trigonal IrAg2CuAl4 (P3m1, no. 156) by vdW-DF-C09 -> D(E) averaged from about 0.2 eV below to about 0.2 eV above EF 0.236 states/eV per atom